{"formula": "La2ZnPtO6", "sg": "P21/c", "xc": "DFT-r2SCAN", "heat of formation [eV per atom]": -2.5}
{"formula": "VRu₃", "sg": "P6₃/mmc", "xc": "DFT-r2SCAN", "magnetic moment per atom [μB/atom]": 0.1}
{"formula": "Lu7Bi8AlO32", "sg": "C2", "xc": "DFT-r2SCAN", "D_calc [g/cm^3]": 9.56, "ΔE vs. competing phases [meV per atom]": 42, "cohesive energy Ec [eV per atom]": 5.09}
{"formula": "Y₂CoGe₄ (013)", "sg": "Amm2", "case": "without spin polarization", "xc": "DFT-r2SCAN", "specific surface energy [J m-2]": 1.2}
{"formula": "Hf2Ta2Rh", "sg": "I4/mmm", "xc": "DFT-r2SCAN", "compression modulus [GPa]": 172}
{"formula": "VCo₄Ga₃", "sg": "I4/mmm", "xc": "r2SCAN, from the Fermi surface", "average plasma frequency ωp [eV]": 3.51}
{"formula": "Ni4B3", "sg": "C2/c", "case": "(11-1) surface, no spin", "xc": "DFT-r2SCAN", "specific surface energy [J m-2]": 2.1}
{"formula": "Tb₂AuSb₄", "sg": "P4̄m2", "xc": "r2SCAN+rVV10", "compression modulus [GPa]": 76}
{"formula": "AlAsS₃", "sg": "C2/m", "xc": "optB86b-vdW", "D_calc [g/cm^3]": 3.07, "ΔE vs. competing phases [meV per atom]": 42}
{"formula": "KBiP₂S₆ (100)", "sg": "P2₁", "xc": "r2SCAN+rVV10", "specific surface energy [J m-2]": 0.3}
{"formula": "Mg3Nb2O8", "sg": "R-3m", "xc": "DFT-HSE06", "theoretical Eg^dir [eV]": 6.16, "theoretical band gap with SOC [eV]": 6.07}
{"formula": "MoCo", "sg": "R3̄m", "xc": "DFT-r2SCAN", "remark": "the magnetic order is undecided", "maximum on-site magnetic moment [μB]": 1.95, "magnetisation μ0M [T]": 0.52, "spin polarization ratio at the Fermi energy (absolute value) [%]": 4, "FM stabilisation energy against the most favourable competing order [meV per magnetic atom]": -6}
{"formula": "Sc₅S₆", "sg": "C2/m", "xc": "DFT-PBEsol", "atomic volume [Å³/atom]": 18}
{"formula": "Ge₄Se₉", "sg": "Pca2₁", "xc": "DFT-HSE06", "theoretical Eg^dir [eV]": 2.28, "theoretical band gap with SOC [eV]": 2.24}
{"formula": "Ni₁₅CuSi₂₄ (101̄0)", "sg": "P3m1", "case": "without spin polarization", "xc": "DFT-r2SCAN", "specific surface energy [J m-2]": 1.6}
{"formula": "ZnHfN₂", "sg": "P3m1", "xc": "r2SCAN+rVV10", "D_calc [g/cm^3]": 9.44, "ΔE vs. competing phases [meV per atom]": -66, "cohesive energy Ec [eV per atom]": 5.72}
{"formula": "rhombohedral Sb₂Se₃", "sg": "R3̄m", "case": "start: HSE06", "xc": "G0W0 from HSE06", "lowest direct HSE06+G0W0 bandgap [eV]": 0.42, "difference between the lowest direct and fundamental band gaps (E_dir − Eg) from G₀W₀ on top of HSE06 [eV]": 0.00, "observed": "Sb2Se3 (orthorhombic, Pnma): smallest direct gap 1.17 eV (298 K)"}
{"formula": "Ru2O5", "sg": "C2/c", "case": "interstitial He", "xc": "DFT-r2SCAN", "ΔM_tot of the cell on adding one He atom [μB]": 0.00}
{"formula": "TiZn₈Ge₃Si₄P₁₆", "sg": "I4̄", "xc": "r2SCANh", "atomic volume [Å³/atom]": 20}
{"formula": "2H-AgGaO₂ (101̄0)", "xc": "DFT-r2SCAN", "VBM depth below vacuum [eV]": 5.6}
{"formula": "BaGa₂GeSe₆", "sg": "P1", "xc": "r2SCAN+rVV10", "G [GPa]": 16, "Young's modulus [GPa]": 42}
{"formula": "K₂MgTe₂", "sg": "Ibam", "xc": "DFT-r2SCAN", "magnetic moment per atom [μB/atom]": 0.0}
{"formula": "Cu₁₆Mg₇Sn₈ReTe₃₂", "sg": "I4̄2m", "xc": "r2SCAN+rVV10", "heat of formation [eV per atom]": -0.3}
{"formula": "Co₂Al₅ (101̄0)", "sg": "P6₃/mmc", "case": "without spin polarization", "xc": "DFT-r2SCAN", "specific surface energy [J m-2]": 1.8}
{"formula": "Mg16MnSn15O48", "sg": "R3", "xc": "r2SCANh", "remark": "the magnetic order is undecided", "maximum on-site magnetic moment [μB]": 2.61, "magnetisation μ0M [T]": 0.04}
{"formula": "YPd₆Hg₅", "sg": "Cmmm", "xc": "DFT-r2SCAN", "G [GPa]": 33, "Young's modulus [GPa]": 92}
{"formula": "Ni₂GeSi", "sg": "P2₁/m", "case": "C interstitial", "xc": "DFT-r2SCAN", "ΔV_rel(C_i) [Å3]": 10.6, "ΔM_tot of the cell on adding one C atom [μB]": 0.00}
{"formula": "Fe₂Co₅Ni₅", "sg": "C2/m", "xc": "DFT-r2SCAN", "elongation of the Wulff shape": 1, "particle flatness (Wulff model)": 1.02, "mean specific surface energy of the Wulff polyhedron [J m-2]": 2.40, "E_form (5 nm NP) [eV per atom]": 0.171, "sphericity of the equilibrium crystal shape": 0.94}
{"formula": "HfMn₂", "sg": "P6₃/mmc", "xc": "DFT-r2SCAN", "D_calc [g/cm^3]": 10.10, "ΔE vs. competing phases [meV per atom]": 26, "cohesive energy Ec [eV per atom]": 4.44, "DOS(EF) [per eV per atom]": 0.69}
{"formula": "Ba₃Lu₄O₉", "sg": "R3", "xc": "a search for hops corrected in HSE06 (with a learned potential, which alone relaxed some or all structures)", "remark": "here with no correction for the supercell's size", "activation energy for oxygen migration in all three dimensions by the vacancy mechanism, calculated with HSE06 [eV]": 0.60}
{"formula": "CuHg2InSe4", "sg": "I-42m", "case": "elements: metals", "xc": "DFT-r2SCAN", "minimum site-exchange energy of two unlike atoms [eV]": 0.12}
{"formula": "TaMo2", "sg": "I4/mmm", "case": "(102) surface", "xc": "DFT-r2SCAN", "specific surface energy [J m-2]": 3.3}